Computed values

According to hybrid DFT (HSE06), Zn_Ga–Be_Ga in α-GaN (charge -1, spin 1/2, about C1 symmetry, nucleus: Ga with 4 N at 1.95 to 1.97 Å, 4.59 Å from the atom with the most spin) (remark: the isotropic part lacks core polarization) has an A_iso(⁶⁹Ga) of 4.49 MHz and a ⁶⁹Ga anisotropic hyperfine parameter b (A∥ = a + 2b) of 4.44 MHz.
According to r²SCAN+rVV10, a surface O atom (bonded to O and 3 Hf; 2.2 Å below the adsorbate-free surface's top heavy atom) beside reacted F2 (split into 2 × F (on Hf)) on hydroxylated monoclinic HfO2(001), with 7.6 bridging OH per nm² (coverage 0.95 per nm²) (remark: other products may be lower) has a d(O–O) of 1.48 Å, a shortest O–Hf bond length of 2.22 Å and a longest O-Hf bond distance of 2.49 Å.
According to rev-vdW-DF2//r²SCAN+rVV10, the etch step (*O)3Si(OH) + HF(g) + NH3(g) → (*O)3SiF + H2O(g) + NH3(g) (HF replacing OH, with NH3 as the proton's relay) on amorphous SiO₂ surface with 1.4 free OH/nm² (initial d(Si-O) = 1.62, 1.63, 1.65, 1.66 Å at the reacting Si, 1.62 Å bond broken, cell area 1.45 nm²) (remark: not checked against measurements; one patch of a glass that a learned potential made; one site of one small amorphous model; the surface is metastable, as it has a lower form) has a total binding energy of the two coadsorbed reactants relative to the free molecules and surface (negative if bound) of -1.45 eV, a ΔE (separated reactants → separated products) of -0.36 eV, an energy of reaction from infinitely separated reactants to surface-bound products prior to desorption of -0.84 eV and an energy required to desorb both gaseous products of 0.47 eV.
According to DFT (r2SCAN), manganese on the carbon site in Ti3SiC2 [P6_3/mmc, no. 194] (remark: not checked against measurements) has a defect formation energy of dissolved Mn, carbon chemical potential from diamond, Mn from its bulk of 5.76 eV.
According to ωB97X-D3(BJ), the gas-phase reaction HfCp2Cl2 + Si(NH2)4 → Hf(NH2)Cp2Cl + SiCl(NH2)3 (second reactant: a molecular model of an amino group; surface modeled: silicon nitride) has a d(Hf–N) of the new bond in the first product of 2.05 Å, a Hf-N Mayer BO (bond formed, product 1) of 1.17, a Hirshfeld partial charge on the Hf atom of the first product of 0.53 e, a newly formed Si–Cl bond distance in product 2 of 2.07 Å, a Si-Cl Mayer BO (bond formed, product 2) of 1.10 and a net charge on Si in the second product from Hirshfeld population analysis of 0.44 e.
According to DFT (r2SCAN), Br at a vacancy trap site in cubic Al [Fm3̄m, no. 225] (equilibrium vacancies, 1 bar Br₂, compound formation excluded) (remark: not checked against measurements) has a log10 of the bromine solubility (atoms per host atom) at 100 °C of -34.2, a log10 of the bromine solubility (atoms per host atom) at 400 °C of -20.6 and a log10 of the bromine solubility (atoms per host atom) at 800 °C of -14.3.
At the BEEF-vdW on rescaled rev-vdW-DF2 geometries level, the inward O diffusion step at the CoSi₂(110) surface terminated by Co and Si (O overlayer of areal density 4.9 nm⁻² (4 atoms per cell), most weakly held atom penetrating from its optimal site on the surface to its optimal site no more than 2.15 Å beneath it, remainder left adsorbed) (remark: not checked against measurements) shows an overall ΔE‡ (no ZPE correction) of 2.93 eV.
At the DFT (r2SCAN) level, F diffusion along the Σ3 (112)[1-10] symmetric tilt grain boundary in fcc Ir (remark: this method missed its lab check) shows an E_segr vs the solute in its ground-state site in bulk Ir (<0 = bound) of -1.44 eV.